First-principles data

When Hf3Ru3BiAsP (P-6, no. 174) is calculated with DFT (PBE) (remark: doubtful: it includes the strain energy of another functional's geometry), the ΔH_mix relative to Hf3Ru3BiAs2 (P3) and Hf3Ru3BiP2 (P3) is -12.96 meV atom⁻¹.